* CsCl-type YRh, Ir_Rh defect, 6.25% Ir: GGA-PBE (remark: doubtful: the k-mesh, or the interpolation on it, may be too coarse) average DOS within approximately ±0.4 eV of the Fermi level 0.445 states/eV per atom
* ordered Hf0.5Zr0.5 (R-3m), Sc_Hf defect, 25% Sc: GGA-PBE average DOS within approximately ±0.4 eV of the Fermi level 1.510 states/eV per atom
* Ti3Co3GeSi2 (P-62m), Sb_Si defect, 16.7% Sb: GGA-PBEsol average DOS within approximately ±0.4 eV of the Fermi level 0.748 states/eV per atom
* Hf2AuAl3 (R-3m), neutral Hf-on-Al antisite, 24-atom cell: GGA-PBE average DOS within approximately ±0.4 eV of the Fermi level 0.636 states/eV per atom
* WSiC2 (R3m), B_Si defect, 1 in 7: DFT-LDA average DOS within approximately ±0.4 eV of the Fermi level 0.358 states/eV per atom
* NbSnSe4 (P2/m): PBE+D3(BJ) average DOS within approximately ±0.4 eV of the Fermi level 0.416 states/eV per atom
* WC-type tungsten mononitride: SCAN average DOS within approximately ±0.4 eV of the Fermi level 0.486 states/eV per atom
* MgSnSb2 (R3m), B_Sn defect, 1 in 7: GGA-PBEsol average DOS within approximately ±0.4 eV of the Fermi level 0.309 states/eV per atom